crystal	space group	system	method	surface formation energy [J/m^2]
PrPd5Cu2	I4/mmm	(116) surface	DFT (PBEsol)	1.61
PrPd2Ag7	P4/mmm	(115) surface	r2SCAN meta-GGA	0.98
Ru₃TaC	Pm-3m	(100) surface, differently terminated	DFT (PBEsol)	2.24
ZrCu2Cd	Fm-3m	(111) surface	r2SCAN meta-GGA	1.73